Calculated properties

Task: estimate the result of a mean-field microkinetic model on rev-vdW-DF2 (worse than guessing on published processes) for the MeCpPtMe3 + O3 thermal ALD process for Pt on Pt(111) (doses: 10 Pa for 2 s then 100 Pa for 10 s, with 5 s purges) (remark: this model missed its lab check; depends on steps whose barriers are unknown; the model has no sink for the precursor's carbon, so any that stays limits growth; saturation is unsure, as dense layers rebuild the surface; self-limited growth, with solid Pt3O4 favoured).
Answer: net growth per cycle of platinum at a deposition temperature of 100 °C 1.3 atoms/nm²